Compound & Functional & Remark & Result \\
\hline
CaBr2 (100) on top of PdSe (110) & r²SCAN+rVV10 & - & ideal work of separation (W_sep) 0.16 J/m²; smallest cross-interface atomic separation 2.81 angstrom; dipole-induced potential shift at the interface 0.95 eV \\
Im-3m Ta(111) on Fm-3m HfO2(111) & r²SCAN+rVV10 & - & smallest cross-interface atomic separation 1.98 angstrom; dipole-induced potential shift at the interface -0.19 eV \\
In (001) on top of K2Se (111) & r²SCAN+rVV10 & - & smallest cross-interface atomic separation 2.91 angstrom; dipole-induced potential shift at the interface 2.59 eV \\
SrSn0.5Hf0.5O3–KTaO3 heterointerface on a (001) SrSn0.5Hf0.5O3 substrate & a dielectric-dependent hybrid+SOC & - & band offset VBM(SrHf0.5Sn0.5O3) − VBM(KTaO3) -0.640 eV; calculated band gap Eg of SrSn0.5Hf0.5O3 6.754 eV; calculated band gap Eg of KTaO3 3.614 eV \\
LiZn (100) on top of Na2HgO2 (001) & r²SCAN+rVV10 & - & smallest cross-interface atomic separation 1.76 angstrom; dipole-induced potential shift at the interface 1.49 eV \\
film of AlF3 (10-11) on NaNO3 (0001) & r²SCAN+rVV10 with HSE06 band edges & - & band offset VBM(AlF3) − VBM(NaNO3) -3.56 eV; band offset CBM(AlF3) − CBM(NaNO3) 2.06 eV \\
LaCuO3 (01-12) on top of MoSe2 (0001) & r²SCAN+rVV10 & this method failed a lab check: work of separation & ideal work of separation (W_sep) 0.62 J/m² \\
film of cubic GaN (110) on P (010) & r²SCAN+rVV10 with HSE06 band edges & - & band offset VBM(GaN) − VBM(P) -3.28 eV; band offset CBM(GaN) − CBM(P) -0.66 eV \\